KCuTe [P-6m2]
functional: DFT (r2SCAN)
unit-cell edge length a: 4.430 Å
lattice parameter c: 5.088 Å

In2PSb [P3m1]
functional: DFT (PBEsol)
unit-cell edge length a: 4.369 Å
lattice parameter c: 21.64 Å

Ni5Si, slab model of the (010) surface, approximately 11 Å thick
functional: DFT (PBEsol)
unit-cell edge length a: 3.487 Å
b-axis lattice constant: 4.884 Å
avg. NN distance rNN: 2.383 Å
thickness between the outermost atoms: 9.579 Å

VNbTa2N4 [P-6m2], manganese dopant on a vanadium site, 1/4 substitution
functional: DFT (r2SCAN)
remark: doubtful
unit-cell edge length a: 2.919 Å
lattice parameter c: 11.27 Å
doped-site bond distance d_avg, averaged over the 6 nearest neighbours: 2.210 Å
lattice volume change on a per-atom basis: 1.004 %

Ga2FeRu4Mg [P4/mmm], germanium dopant on a gallium site (14-fold site), 1/8 substitution
functional: DFT (PBEsol)
remark: not the ground state
unit-cell edge length a: 4.201 Å
lattice parameter c: 6.042 Å
doped-site bond distance d_avg, averaged over the 14 nearest neighbours: 2.780 Å
lattice volume change on a per-atom basis: -0.122 %

Al3BAs4 [Cm]
functional: DFT (r2SCAN)
unit-cell edge length a: 12.82 Å
b-axis lattice constant: 3.843 Å
lattice parameter c: 6.738 Å
D_calc: 3.970 g cm⁻³
avg. NN distance rNN: 2.276 Å
β (conventional cell): 99.49 deg

WTa2N3 [P3]
functional: DFT (r2SCAN)
unit-cell edge length a: 5.171 Å
lattice parameter c: 2.899 Å

Sn5O6 [P2_1/c], nitrogen dopant on an oxygen site (site 3 of 3), N doping level: 8.33%
functional: r2SCAN+rVV10
unit-cell edge length a: 13.09 Å
b-axis lattice constant: 4.795 Å
lattice parameter c: 5.884 Å
doped-site bond distance d_avg, averaged over the 3 nearest neighbours: 2.050 Å
lattice volume change on a per-atom basis: -2.546 %

WTi7Si5Ge3 [Pm]
functional: DFT (PBEsol)
unit-cell edge length a: 7.521 Å
b-axis lattice constant: 3.542 Å
lattice parameter c: 8.847 Å

Zn2V3N [P4_132]
functional: DFT (r2SCAN)
unit-cell edge length a: 6.521 Å

HgTeSe2, arsenic dopant on a selenium site in a sheet, 1/24 substitution
functional: hybrid DFT (HSE06)
unit-cell edge length a: 4.049 Å
b-axis lattice constant: 6.773 Å
thickness between the outermost atoms: 3.441 Å
avg. dopant–NN distance: 2.523 Å
relative variation of the area per atom: 1.957 %

Ta3C2 [R-3m]
functional: DFT (r2SCAN)
unit-cell edge length a: 3.135 Å
lattice parameter c: 22.41 Å
D_calc: 14.80 g cm⁻³
avg. NN distance rNN: 2.189 Å
shortest interatomic distance: 2.177 Å

BaCaSb [P4/nmm]
functional: DFT (r2SCAN)
unit-cell edge length a: 4.995 Å
lattice parameter c: 8.959 Å

CrTi3N4 [Pmmm]
functional: DFT (r2SCAN)
unit-cell edge length a: 2.989 Å
b-axis lattice constant: 4.211 Å
lattice parameter c: 5.938 Å

Nb3Sb2Te5 [I-43m], tantalum dopant on a niobium site, 1/12 substitution
functional: DFT (r2SCAN)
unit-cell edge length a: 9.894 Å
doped-site bond distance d_avg, averaged over the 9 nearest neighbours: 2.929 Å
lattice volume change on a per-atom basis: -0.009 %

Sr2AuIn3 [Cm]
functional: DFT (r2SCAN)
unit-cell edge length a: 11.60 Å
b-axis lattice constant: 4.910 Å
lattice parameter c: 7.951 Å